Calculated properties

orthorhombic Zr2CuSi4 (001) surface (Cmcm), 3.7 Å film
functional: DFT-LDA
electron work function: 4.60 eV

Sc3UCo6Ge2 (P3m1)
functional: AM05
near-Fermi-level density of states (DOS, window half-width ≈ 0.4 eV): 1.115 states/eV per atom
excess enthalpy over a mechanical mixture of P63/mmc U2Co3Ge and P63/mmc Sc2Co3Ge: 31.37 meV atom⁻¹

monoclinic MgCdSe2 (010) surface (Cm), 10.6 Å film
functional: HISS+SOC
electron affinity χ: 3.65 eV

orthorhombic Ga3NPSb (100) surface (Imm2), 7.3 Å film
functional: r2SCAN+D3(BJ)-ATM
surface energy: 0.59 J/m2

trigonal Fr3HCl2 (P-3m1), Cs at the Fr position (next to 3 Cl and 3 H), 1 in 12
functional: PET-MAD-S 1.6 (machine-learned potential)
energy of substitution: -0.42 eV

monoclinic AuCu2NiSn2 (C2/m)
functional: DFT (r2SCAN)
near-Fermi-level density of states (DOS, window half-width ≈ 0.4 eV): 0.339 states/eV per atom

tetragonal Be2CuGaSe4 (I-42m)
functional: DFT (r2SCAN)
unit-cell edge length a: 5.377 angstrom
lattice parameter c: 10.77 angstrom

tetragonal LaRhGa (P4/nmm)
functional: DFT (PBEsol)
single-crystal elastic constant C33: 99.72 GPa
single-crystal elastic constant C44: 18.20 GPa
Poisson's ratio (Voigt–Reuss–Hill average): 0.305
longitudinal sound velocity vl (polycrystalline): 3.801 km s⁻¹
transverse sound velocity vt of the polycrystalline aggregate: 2.013 km s⁻¹
elastic Debye temperature θD: 240.2 K

tetragonal CuNi5Sb2 (I4/mmm)
functional: DFT-LDA
near-Fermi-level density of states (DOS, window half-width ≈ 0.4 eV): 0.798 states/eV per atom

cubic Ta3W5 (Im-3m)
functional: DFT (PBEsol)
near-Fermi-level density of states (DOS, window half-width ≈ 0.4 eV): 0.529 states/eV per atom

monoclinic Pt4Mg5Ga (C2/m)
functional: HSE12s+SOC
theoretical E_gap: 0.00 eV

CaCoGa4 (Pmma), neutral Ga-on-Ca antisite, 24-atom cell, from the pure elements
functional: PET-OMat-S (machine-learned potential)
E_f: 1.80 eV

Sc2FeSiSn (C2/m), neutral Sn-on-Fe antisite, 30-atom cell, from the pure elements
functional: DFT (r2SCAN)
remark: doubtful: it includes the strain energy of another functional's geometry
E_f: 1.91 eV

cubic MgTaRu2 (Fm-3m), neutral Mg-on-Ru antisite defect, 32-atom cell, from the pure elements
functional: DFT (r2SCAN)
E_f: 1.06 eV

Ag2In2STe3 (C2)
functional: PET-OMat-S (machine-learned potential)
average volume per atom: 32.3 A^3/atom

tetragonal PdNi5Se8 (I-4m2)
functional: DFT (PBEsol)
near-Fermi-level density of states (DOS, window half-width ≈ 0.4 eV): 0.591 states/eV per atom

cubic CeS2 (Fm-3m)
functional: mTASK
theoretical E_gap: 1.21 eV

monoclinic MgMoF6 (C2/m), atomically thin sheet, 2 layers
functional: vdW-DF-C09
electron work function: 6.12 eV

trigonal RbFeO6I (P312)
functional: LDA+U
remark: doubtful
theoretical largest eigenvalue gap in the neighborhood of the Fermi level: 1.112 eV

tetragonal SrRuFeGe2 (I-4m2), neutral vacancy on the Sr sublattice, 25-atom cell
functional: r2SCAN+rVV10
near-Fermi-level density of states (DOS, window half-width ≈ 0.4 eV): 0.463 states/eV per atom
spin polarization ratio near the Fermi energy: -18.14 %
total magnetization of the cell: 11.99 μ_B
largest atomic spin magnetic moment: 2.760 μ_B

rhombohedral CaPuO4 (R-3m)
functional: DFT (r2SCAN)
remark: doubtful: it includes the strain energy of another functional's geometry
formation energy: -3.05 eV per atom

Mg4CdHg5S2Se8 (Pm)
functional: PET-MAD-S 1.6 (machine-learned potential)
average volume per atom: 27.5 A^3/atom

trigonal Hf3S5Te (P31m), neutral vacancy on the Te sublattice, 54-atom cell, from the pure elements
functional: vdW-DF2
remark: doubtful: it includes the strain energy of another functional's geometry
E_f: 2.06 eV

tetragonal YRu4P2 (001) surface (P42/mnm), 7.5 Å film
functional: DFT (r2SCAN)
near-Fermi-level density of states (DOS, window half-width ≈ 0.2 eV): 0.990 states/eV per atom

hexagonal BaPtCu (P-6m2), La at the Ba position, 1 in 8
functional: DFT (r2SCAN)
energy of substitution: -0.67 eV

tetragonal Fe6GeSi (P4/mmm), neutral vacancy on the Si sublattice, 32-atom cell
functional: N12
near-Fermi-level density of states (DOS, window half-width ≈ 0.4 eV): 0.876 states/eV per atom
spin polarization ratio near the Fermi energy: -48.85 %
total magnetization of the cell: 53 μ_B
largest atomic spin magnetic moment: 2.317 μ_B

monoclinic InAl2N2P (Cm), neutral vacancy on the P sublattice (next to 4 Al), 36-atom cell, from the pure elements
functional: PET-OMat-S (machine-learned potential)
E_f: 2.65 eV

rhombohedral IrRh2NiAl4 (R-3m), neutral vacancy on the Ir sublattice, 32-atom cell
functional: DFT (r2SCAN)
near-Fermi-level density of states (DOS, window half-width ≈ 0.4 eV): 0.398 states/eV per atom

orthorhombic ZrNbO4F (P2221), N at the O position (next to 1 Nb), 1 in 16
functional: hybrid DFT (HSE06)
theoretical HOMO-LUMO energy gap ΔEHL: 2.201 eV
total magnetization of the cell: 1 μ_B
largest atomic spin magnetic moment: 0.664 μ_B

Ca4N2BrI (R-3m), (11-20) surface, 3.7 Å film
functional: HISS+SOC
ionization potential: 3.90 eV

rhombohedral Ge6SiC (11-20) surface (R3m), 7.6 Å film
functional: DFT (r2SCAN)
electron affinity χ: 4.64 eV

hexagonal Hf4GeC2P (11-20) surface (P-6m2), 5.0 Å film
functional: DFT (PBEsol)
surface energy: 2.53 J/m2